crystal	space group	functional	binding energy of the lowest direct exciton [eV]	energy of the lowest bright exciton [eV]
CSe	Pnma, no. 62	HSE06+BSE	2.610	3.346